Simulation summary

hexagonal La2O3 in P-3m1, substitutional yttrium on the lanthanum site paired with substitutional strontium on the lanthanum site, charge 0, spin 1/2, about C1 symmetry, nucleus: La with 7 O at 2.32 to 2.79 Å, 4.77 Å from the atom with the most spin by hybrid DFT (HSE06) (remark: a lower, rearranged state exists; the isotropic part lacks core polarization) => principal ¹³⁹La hyperfine value (smallest in size) 3.90 MHz, principal ¹³⁹La hyperfine value (middle in size) 4.06 MHz, principal ¹³⁹La hyperfine value (largest in size) 18.3 MHz